DFT results

Ba2ZnSnS5 [Cmc21], 119Sn Mössbauer spectrum by r²SCAN+rVV10 => Sn Mössbauer isomer shift with respect to CaSnO3 or SnO2 1.20 mm/s, electric quadrupole splitting at the tin nucleus 0.99 mm/s, electric field gradient Vzz at Sn -11.8 ×10²¹ V/m², asymmetry parameter η of the Sn EFG tensor 0.32